Calculated properties

Within r2SCAN shifted to the HSE06 gap + SOC, Ra2TeF2 [I4/mmm] is found to have an ordinary index n_o at 589 nm (E ⊥ c) of 2.19 and a real part of the refractive index for E ∥ c at 589 nm of 2.09.

TaPtZn [P-62m] was studied in DFT (r2SCAN), where its interband contribution to ε_2 at 3 eV equals 16 and its interband contribution to ε_2 at 5 eV equals 9.6.